{"compound": "SrRuO₃", "space_group": "Pnma, #62", "system": "shear strain of +0.75% between the [100] and [010] directions", "method": "TM", "density of states within about 0.4 eV of the Fermi energy [states/eV per atom]": 0.860}
{"compound": "In₅MnPt₆", "space_group": "Immm, #71", "method": "DFT (PBEsol)", "density of states within about 0.4 eV of the Fermi energy [states/eV per atom]": 0.411, "spin polarization ratio near the Fermi energy [%]": -5.07, "largest local magnetic moment (spin contribution) [μ_B]": 3.840}
{"compound": "Fe₅Co₂Ni₅", "space_group": "C2/m, #12", "method": "r2SCAN meta-GGA", "density of states within about 0.4 eV of the Fermi energy [states/eV per atom]": 0.648, "spin polarization ratio near the Fermi energy [%]": -59.42, "largest local magnetic moment (spin contribution) [μ_B]": 3.045}
{"compound": "MgWSe₄", "space_group": "P2/c, #13", "method": "DFT-LDA", "density of states within about 0.4 eV of the Fermi energy [states/eV per atom]": 0.302}
{"compound": "Ti4Mn3Fe", "space_group": "I4/mmm", "method": "MS-B86bl", "density of states within about 0.4 eV of the Fermi energy [states/eV per atom]": 1.099}
{"compound": "HfZrTi6Mn4", "space_group": "I4/mmm", "method": "r2SCAN meta-GGA", "remark": "doubtful: the average over energy may be far from the value at the Fermi level itself, and can even change the other way", "density of states within about 0.4 eV of the Fermi energy [states/eV per atom]": 1.108}
{"compound": "Mg₂GdLi", "space_group": "I4/mmm, #139", "method": "HSE06 hybrid DFT", "density of states within about 0.4 eV of the Fermi energy [states/eV per atom]": 0.563, "G_VRH [GPa]": 12.04, "VRH Young's modulus [GPa]": 31.97, "max. Γ phonon freq. (computed cell) [cm⁻¹]": 268.9, "largest local magnetic moment (spin contribution) [μ_B]": 7.583, "Poisson's ratio (Voigt–Reuss–Hill average)": 0.327}
{"compound": "Sn₉Si₇", "space_group": "P3m1, #156", "system": "pressure: 6 GPa", "method": "DFT (PBEsol)", "density of states within about 0.4 eV of the Fermi energy [states/eV per atom]": 0.174}